Computed values

When C2InSbSc4 (P-6m2, No. 187) is calculated with r²SCAN, the mean Bader charge (Sc) is 1.65 e, the mean Bader charge (In) is -1.09 e, the mean Bader charge (C) is -2.24 e and the mean Bader charge (Sb) is -1.00 e.
When caesium tetrafluoroaluminate (CsAlF4) (P-62m, No. 189) is calculated with r²SCAN, the mean Bader charge (Cs) is 0.93 e, the mean Bader charge (Al) is 2.64 e and the mean Bader charge (F) is -0.89 e.
We ran r²SCAN on Ag7Ba3Pd2 (R-3m, No. 166) and found that its mean Bader charge (Ba) is 1.17 e, its mean Bader charge (Pd) is -0.43 e and its mean Bader charge (Ag) is -0.38 e.
We ran r²SCAN on FeNi9Pt2 (P4/mmm, No. 123) and found that its mean Bader charge (Fe) is 0.52 e, its mean Bader charge (Ni) is 0.10 e and its mean Bader charge (Pt) is -0.69 e.
When LuCd3 (Cmcm) is calculated with r²SCAN, the mean Bader charge (Lu) is 1.47 e and the mean Bader charge (Cd) is -0.49 e.
We ran r²SCAN on Ag5F6K (C2/m, No. 12) and found that its mean Bader charge (K) is 0.87 e, its mean Bader charge (Ag) is 0.74 e and its mean Bader charge (F) is -0.76 e.
When Br4Cu2RbTl (I222, No. 23) is calculated with r²SCAN+rVV10, the mean Bader charge (Rb) is 0.84 e, the mean Bader charge (Tl) is 0.69 e, the mean Bader charge (Cu) is 0.44 e and the mean Bader charge (Br) is -0.60 e.
We ran r²SCAN+rVV10 on C16H36Cu2F12N6O4P2 (P-1, No. 2) and found that its mean Bader charge (F) is -0.83 e.